DFT results

| crystal | space group | system | functional | remark | result |
|---|---|---|---|---|---|
| ScBAs2 | Amm2 | - | DFT (PBEsol) | - | density of states within about 0.4 eV of the Fermi level 0.254 states/eV per atom |
| WTiV2O8 | C2/m | - | DFT (PBE) | - | density of states within about 0.4 eV of the Fermi level 0.516 states/eV per atom; spin polarisation near the Fermi level 73.52 %; largest spin moment on one atom 1.501 μB |
| Sn4Si4C5Ge3 | Pm | (100) plane strained biaxially by -2.25% | DFT (LDA) | - | density of states within about 0.4 eV of the Fermi level 0.145 states/eV per atom |
| WMo2VSe8 | P-6m2 | (0001) plane strained biaxially by +1.5%, remaining dimensions unchanged | PBE+D3(BJ) | - | density of states within about 0.4 eV of the Fermi level 0.163 states/eV per atom; spin polarisation near the Fermi level -25.46 %; largest spin moment on one atom 0.833 μB |
| ZrTi3Si4 | Pm | +3% biaxial strain in the (100) plane, other dimensions held | DFT (LDA) | - | density of states within about 0.4 eV of the Fermi level 0.435 states/eV per atom |
| AlB2P3 | P3m1 | - | rVV10 | doubtful: the average over energy may be far from the value at the Fermi level itself, and can even change the other way | density of states within about 0.4 eV of the Fermi level 0.212 states/eV per atom |
| AgAu3S8 | Amm2 | - | rev-vdW-DF2 | - | density of states within about 0.4 eV of the Fermi level 0.321 states/eV per atom |
| RhCu3Al8 | C2 | - | DFT (PBE) | - | density of states within about 0.4 eV of the Fermi level 0.358 states/eV per atom |
| Nb4Co7Cu | P2/m | +1% uniaxial strain along [001] | RPBE | - | density of states within about 0.4 eV of the Fermi level 1.518 states/eV per atom |
| TaMo3S6Se2 | Imm2 | - | GFN1-xTB (tight binding) | - | density of states within about 0.4 eV of the Fermi level 0.357 states/eV per atom |
| CuCo2 | P-6m2 | - | DFT (LDA) | - | density of states within about 0.4 eV of the Fermi level 0.914 states/eV per atom; spin polarisation near the Fermi level -59.91 %; largest spin moment on one atom 1.674 μB |
| WMoRuO9 | P4mm | - | DFT (LDA) | - | density of states within about 0.4 eV of the Fermi level 0.298 states/eV per atom |
| Ta2W3NbC6 | Cm | - | DFT (r2SCAN) | - | density of states within about 0.4 eV of the Fermi level 0.454 states/eV per atom |
| SbNb2BiO10 | Pm | - | DFT (PBEsol) | doubtful | density of states within about 0.4 eV of the Fermi level 0.210 states/eV per atom |
| Zr2TiMoSi8 | P2 | uniaxial strain ∥ [100]: +2%, transverse dimensions constant | DFT (PBE) | - | density of states within about 0.4 eV of the Fermi level 0.348 states/eV per atom; energy relative to the unstrained cell 4.840 meV/atom; uniaxial stress, positive in tension 5.118 GPa |
| ThAl2C | R-3m | - | vdW-DF-cx | - | density of states within about 0.4 eV of the Fermi level 0.492 states/eV per atom |